{"formula": "BaFeP", "sg": "P4/nmm", "case": "neutral P-site vacancy, relative to the pure elements, supercell of 24 atoms", "xc": "DFT (LDA)", "remark": "doubtful: it includes the strain energy of another functional's geometry", "E_f [eV]": 5.59}
{"formula": "RbK3Na2As2", "sg": "P3m1", "case": "neutral interstitial H, relative to the pure elements, supercell of 32 atoms", "xc": "PBEsol+D3", "remark": "doubtful: it includes the strain energy of another functional's geometry", "E_f [eV]": 0.40}
{"formula": "W2B", "sg": "I4/mcm", "case": "neutral W vacancy, 24-atom cell, W-rich", "xc": "DFT-r2SCAN", "E_f [eV]": 2.65}
{"formula": "In8PAs6Sb", "sg": "Cm", "case": "neutral As-site vacancy (site 4 of 6), relative to the pure elements, supercell of 32 atoms", "xc": "DFT-r2SCAN", "remark": "doubtful", "E_f [eV]": 2.49}
{"formula": "In3Al3P5As", "sg": "Pmm2", "case": "neutral P-site vacancy (site 3 of 5), relative to the pure elements, supercell of 24 atoms", "xc": "MACE-MPA-0 (machine-learned potential)", "E_f [eV]": 3.54}
{"formula": "PdNiCuIn2", "sg": "P3m1", "case": "neutral In antisite on the Pd site, relative to the pure elements, supercell of 30 atoms", "xc": "DFT-PBEsol", "E_f [eV]": 0.42}
{"formula": "CaAg5In", "sg": "I-4m2", "case": "neutral interstitial He, relative to the pure elements, supercell of 28 atoms", "xc": "PET-OMat-S (machine-learned potential)", "E_f [eV]": 1.05}
{"formula": "Sr2Pt3AgSn4", "sg": "P-4m2", "case": "neutral Ag antisite on the Pt site (4-fold site), relative to the pure elements, supercell of 30 atoms", "xc": "mBEEF", "remark": "doubtful: it includes the strain energy of another functional's geometry", "E_f [eV]": 0.79}
{"formula": "CaMg8Al4", "sg": "C2/m", "case": "neutral Mg-site vacancy (14-fold site), relative to the pure elements, supercell of 26 atoms", "xc": "DFT-HSE06", "remark": "doubtful: it includes the strain energy of another functional's geometry", "E_f [eV]": 0.97}
{"formula": "Zr3PbO8", "sg": "I-42m", "case": "neutral Zr-site vacancy (8-fold site), relative to the pure elements, supercell of 24 atoms", "xc": "r²SCAN+rVV10", "E_f [eV]": 17.44}
{"formula": "ZrRhPdAu", "sg": "Pmmm", "case": "neutral Au antisite on the Pd site, relative to the pure elements, supercell of 32 atoms", "xc": "r²SCAN+SOC", "remark": "doubtful: it includes the strain energy of another functional's geometry", "E_f [eV]": 1.14}
{"formula": "Zr6MnIn2", "sg": "P-62m", "case": "neutral Mn antisite on the In site, relative to the pure elements, supercell of 27 atoms", "xc": "DFT-r2SCAN", "E_f [eV]": 2.24}
{"formula": "GaAl5P3As3", "sg": "Pm", "case": "neutral Ga antisite on the Al site (site 2 of 5), relative to the pure elements, supercell of 24 atoms", "xc": "DFT-HSE06", "remark": "doubtful: it includes the strain energy of another functional's geometry", "E_f [eV]": 0.37}
{"formula": "GaAl3P3Sb", "sg": "P3m1", "case": "neutral Al vacancy (next to 4 P), 32-atom cell, from the pure elements", "xc": "optB86b-vdW", "remark": "doubtful: it includes the strain energy of another functional's geometry", "E_f [eV]": 3.91}
{"formula": "InGa2P2As", "sg": "P3m1", "case": "neutral Ga-site vacancy (site 3 of 4), relative to the pure elements, supercell of 36 atoms", "xc": "DFT-PBEsol", "remark": "doubtful", "E_f [eV]": 3.21}
{"formula": "MgCd2SeTe2", "sg": "P3m1", "case": "neutral Mg-site vacancy (next to 3 Se and 1 Te), relative to the pure elements, supercell of 36 atoms", "xc": "MACE-MPA-0 (machine-learned potential)", "E_f [eV]": 2.55}